DFT results

PET-OMAD-S (machine-learned potential) run on ordered MgSe0.75Te0.25 [No. 8], +1% uniaxial deformation along [010] finished: cell volume per atom = 27.9 Å^3/atom
DFT-PBEsol run on CdTl2SiSe4 [I-42m] finished: cell volume per atom = 26.0 Å^3/atom
DFT (LDA) run on YAuZnAl2 [No. 107] finished: cell volume per atom = 18.2 Å^3/atom
PET-OMat-S (machine-learned potential) run on Cu3Sn2Pb [No. 155] finished: cell volume per atom = 20.2 Å^3/atom